Computed values

Within DFT-r2SCAN, TiTa₂Mo (#225) (using the TiV₂Mo cell parameters) is found to have an electron-phonon coupling constant λ of 0.880 and an electronic mean free path ℓ at 300 K of 3.413 nm. Within MACE-MPA-0 (machine-learned potential), AlTaO4 (I41md) is found to have a formation enthalpy of -3.07 eV atom⁻¹. Within DFT-r2SCAN, MgCd₃TeS₂Se (#6) is found to have a volume of 27.9 Å^3/atom. CsLaO2 (P63/mmc) was studied in DFT-PBEsol, where its total (electronic + ionic) dielectric constant equals 20.9.